Calculated properties

According to r2SCAN, C3 Ga2 Ti5 in R-3m has a share of sunlight that a flat surface absorbs of 48 %, a plasmonic quality −ε1/ε2 at 532 nm of 0.00, a reflectance at 532 nm of 48 %, a transmittance of daylight through a film 10 nm thick of 24 % and a contrast of the reflectance between polarisations at 532 nm of 9 points.